Simulation summary

Calculations on zircon-type CrLuO4 with HSE06 yield a theoretical minimum direct band gap of 2.26 eV, a D_calc of 6.35 g cm⁻³ and an energy relative to competing phases of 4 meV/atom.
Calculations on MgLa2BaO5 in I4/mcm, #140 with HSE06 yield a theoretical minimum direct band gap of 4.98 eV.
Calculations on Ba3H5I in Cmcm with HSE06 yield a theoretical minimum direct band gap of 3.62 eV.
Calculations on Ca3WO6 in P21/c with r2SCAN+U yield a theoretical minimum direct band gap of 3.98 eV.
With HSE06, we obtain for AlSO4F in P-1, #2 a theoretical minimum direct band gap of 8.73 eV.
With HSE06, we obtain for ordered Ge0.125Si0.875 in P-43m, #215 a theoretical minimum direct band gap of 0.96 eV, a theoretical energy gap including spin-orbit interaction of 0.93 eV, a D_calc of 2.73 g cm⁻³ and an energy relative to competing phases of 6 meV/atom.
With HSE06, we obtain for M-fergusonite TaSmO4 (remark: 4f levels left out) a theoretical minimum direct band gap of 5.89 eV. As measured, it has an optical gap of 3.68 eV (diffuse reflectance).
With HSE06, we obtain for Zn2GeS4 in I-42m, #121 a theoretical minimum direct band gap of 3.61 eV and a theoretical energy gap including spin-orbit interaction of 3.59 eV.